Simulation summary

isolated neutral H–Cl diatomic system, in the lowest electronic state located
functional: scalar-relativistic r²SCAN
HOMO eigenvalue at an interatomic distance of 0.25 Å: -10.12 eV
HOMO eigenvalue at an interatomic distance of 0.3 Å: -9.91 eV
HOMO eigenvalue at an interatomic distance of 0.35 Å: -9.65 eV
HOMO eigenvalue at an interatomic distance of 0.4 Å: -9.41 eV
HOMO eigenvalue at an interatomic distance of 0.45 Å: -9.22 eV
HOMO eigenvalue at an interatomic distance of 0.5 Å: -9.08 eV

isolated neutral Ne–Cs diatomic system, in the lowest electronic state located
functional: scalar-relativistic r²SCAN
HOMO eigenvalue at an interatomic distance of 0.2 Å: -2.90 eV
HOMO eigenvalue at an interatomic distance of 0.25 Å: -3.54 eV
HOMO eigenvalue at an interatomic distance of 0.3 Å: -3.61 eV
HOMO eigenvalue at an interatomic distance of 0.4 Å: -1.87 eV
HOMO eigenvalue at an interatomic distance of 0.45 Å: -2.04 eV
HOMO eigenvalue at an interatomic distance of 0.5 Å: -2.98 eV